Simulation summary

When the rutile GeO2 (001) surface (space group P4_2/mnm, #136) (4.3 Å thick film) is calculated with HSE06@PBE, the ionization energy is 8.25 eV. When a sheet of In2SeS (space group P3m1) (1 layer) is calculated with revPBE+D3(BJ) (remark: doubtful), the ionization energy is 6.22 eV. We ran vdW-DF-cx on a freestanding sheet of orthorhombic ordered InCl0.5Br0.5 (space group Amm2, #38) (3-layer slab) (remark: doubtful) and found that its ionization energy is 4.42 eV. When a freestanding sheet of monoclinic BiSb3SeTe5 (space group Cm, #8) (2-layer slab) is calculated with PBE+D3(BJ) (remark: doubtful), the ionization energy is 4.63 eV. When the rhombohedral ordered Cd0.5Hg0.5Se0.5Te0.5 (11-20) surface (space group R3m, #160) (6.7 Å thick film) is calculated with HSEsol, the ionization energy is 5.74 eV. When the cubic AlSb (110) surface (space group F-43m, #216) (19.8 Å thick film) is calculated with LDA, the ionization energy is 5.03 eV. In the lab, the (110) surface of AlSb (F-43m) shows an ionisation energy of 5.15 eV (single crystal, (110) face, photoelectric threshold). We ran PW91 on the chalcopyrite CdGeAs2 (110) surface (16.8 Å thick film) and found that its ionization energy is 4.90 eV. When the rhombohedral Y2CoAgSb2 (11-20) surface (space group R3m, #160) (4.6 Å thick film) is calculated with WC, the ionization energy is 3.25 eV. When the trigonal ordered In0.5Al0.5P (11-20) surface (space group P3m1, #156) (14.0 Å thick film) is calculated with LDA, the ionization energy is 5.48 eV. When the (100) surface of GeSi5 (space group Imm2) (5.8 Å film, hydrogen-capped) is calculated with HSE06@PBE, the ionization energy is 5.23 eV. We ran r2SCAN on a freestanding sheet of rhombohedral Sb2S3 (space group R-3m, #166) (layer number N = 1) and found that its ionization energy is 5.95 eV. When the (110) surface of ScAlN2 (space group P4/mmm) (8.6 Å film) is calculated with HSE06, the ionization energy is 4.25 eV. When a freestanding sheet of monoclinic BiSbSeTe2 (space group C2/m, #12) (layer number N = 1) is calculated with PBE+D3(BJ), the ionization energy is 5.12 eV. We ran PBE on the trigonal ordered Mg0.25Zn0.75O (11-20) surface (space group P3m1, #156) (6.5 Å thick film) and found that its ionization energy is 5.94 eV. When a freestanding sheet of Bi3SbSe6 is calculated with PBEsol+D3(BJ) (remark: doubtful), the ionization energy is 5.91 eV. We ran PBE+D3 on the tetragonal ordered Ga0.8Al0.2P0.2As0.8 (100) surface (space group I-4m2, #119) (4.0 Å thick film) and found that its ionization energy is 5.18 eV. We ran r²SCAN+D4 on the rhombohedral Al4C3 (11-20) surface (8.3 Å thick film) and found that its ionization energy is 4.91 eV. We ran PBE0@PBE on a neutral missing Te atom (v_Te) (site 5 of 6) in a sheet of Bi3SbTe6 (20-atom host supercell) (remark: doubtful) and found that its ionization energy is 5.04 eV. When the monoclinic ordered Hf0.5Ti0.5O2 (001) surface (space group P2/c, #13) (5.1 Å thick film) is calculated with PBEsol0, the ionization energy is 8.29 eV. When the orthorhombic InCl (001) surface (space group Cmcm, #63) (9.0 Å thick film) is calculated with r2SCAN, the ionization energy is 5.40 eV. When the (10-10) surface of wurtzite AlAs (space group P63mc) (3.4 Å film) is calculated with PBE+D3(BJ), the ionization energy is 5.53 eV. In experiments on AlAs (F-43m), the ionisation energy is 6 eV. We ran PBEsol on a freestanding sheet of ordered Si0.5Ge0.5C and found that its ionization energy is 5.03 eV. When the orthorhombic In3P2As (100) surface (space group Imm2, #44) (4.2 Å thick film) is calculated with revPBE, the ionization energy is 5.15 eV. When a sheet of GeBi2Se2Te2 (space group R3m) (1 layer) is calculated with HSE03 (remark: doubtful), the ionization energy is 6.16 eV.